We ran HSE06 on B₃Li in #119 and found that its calculated E_g^dir is 1.43 eV.